Computed values

clean (100) surface of silicon with buckled dimers in a p(2×2) arrangement, one impact of a neutral 25 eV H atom, normal incidence, impact parameter 1.79 Å to a topmost Si and 0.84 Å to a second Si 1.4 Å below the top, T = 0 K, at maximum force on the projectile; r²SCAN molecular dynamics (remark: the pseudopotentials make the closest collision's repulsion too low; one trajectory, not a mean); distance from the projectile to the nearest Si atom: 0.72 Å; depth of the projectile (below the host's highest atom, negative above it): 3.86 Å; kinetic energy of the projectile: 1.53 eV